Formula	Symmetry	Functional	Lattice parameter a [Å]	Lattice parameter b [Å]	Unit-cell edge length c [Å]
Li4MoCrO8	Amm2	GGA-PBEsol	6.290	5.806	8.540